1. PbZnTe2, 2D sheet, +0.5% equibiaxial in-plane strain: DFT-PBE (remark: without LO-TO splitting) highest phonon wavenumber at q = 0 (without LO–TO splitting) 193 1/cm
2. CSi3 (P3m1), +1% uniaxial strain parallel to [0001]: PET-OMAD-S (machine-learned potential) (remark: without LO-TO splitting) highest phonon wavenumber at q = 0 (without LO–TO splitting) 682 1/cm
3. zinc-blende TaN: DFT-PBEsol (remark: without LO-TO splitting) highest phonon wavenumber at q = 0 (without LO–TO splitting) 412 1/cm
4. Al8N5P3 (P3m1): PET-OMat-S (machine-learned potential) (remark: without LO-TO splitting) highest phonon wavenumber at q = 0 (without LO–TO splitting) 774 1/cm